Computed values

Compound; System; Theory; Remark; log10 of the reactive sticking coefficient at 300 °C, neglecting site blocking by the layer
reaction CoCp(CO)2* → CoCp(CO)* + CO* on Co/Si-terminated CoSi(100) precovered with 15.4 H per nm²; lateral cell area: 1.56 nm²; harmonic transition-state theory on RPBE//rev-vdW-DF2; "the barrier may be too high, as the path starts above the reactants' lowest state; may be too fast, as any rise to the separated fragments isn't counted"; -17.1